First-principles data

MoReS3Te [Pmn21] | r2SCAN+D3(BJ)-ATM | density of states within about 0.4 eV of the Fermi energy: 0.592 states/eV per atom
TiCuAl2 [R-3m] | r²SCAN | density of states within about 0.4 eV of the Fermi energy: 0.708 states/eV per atom
Y2Ge [P31m] | HSE06 | density of states within about 0.4 eV of the Fermi energy: 0.865 states/eV per atom
Hf2NbMo3 [R-3m], W incorporated on the Hf sublattice, sublattice concentration 1/8 | TM | density of states within about 0.4 eV of the Fermi energy: 0.611 states/eV per atom